Simulation summary

| formula | space group | system | functional | remark | mean electron mass [electron masses] |
|---|---|---|---|---|---|
| trigonal Hf$_{2}$GeO$_{6}$ | P$\bar{3}$m1, #164 | - | r2SCAN | doubtful | 0.98 |
| orthorhombic YScInN$_{3}$ | Imm2, #44 | - | LDA | - | 0.39 |
| orthorhombic CsCu$_{2}$Br$_{3}$ | Cmcm, #63 | uniaxial strain ε = +1% along [010] | r2SCAN | - | 0.36 |
| tetragonal ordered Hf$_{0.75}$Zr$_{0.25}$O$_{2}$ | P$\bar{4}$m2, #115 | biaxially strained by +2% in the (100) plane | GLLB-SC | doubtful | 1.30 |